NpSeO<sub>5</sub>, nitrogen dopant on an oxygen site (N<sub>O</sub>) (site 3 of 3) in a sheet, 5% N by HSE06 (remark: doubtful) => conduction band minimum below the vacuum level 5.4 eV
In3Al2N4As (space group R3m), (11-20) surface, 5.3 Å film by r2SCAN+SOC => conduction band minimum below the vacuum level 4.5 eV